Calculated properties

- Cs2NaFeBr6 (I4/mmm), Rb substituting for Cs, 1 in 6: r²SCAN50 (remark: not the ground state) computed widest gap near the Fermi level 5.316 eV, computed gap between filled and empty levels 5.316 eV, net spin moment of the cell 15 μB, largest spin moment on one atom 4.270 μB
- Si8C7Ge (Pmm2), neutral vacant C site (site 3 of 5), 32-atom simulation cell: r2SCAN mean outward shift of the defect site's first shell of neighbours -0.005 Å, largest shift of a host atom 0.232 Å